Simulation summary

Calculations on PtPd₂Ge₄ in R3̄m with GGA-PBEsol yield a volume of 17.3 Å3/atom.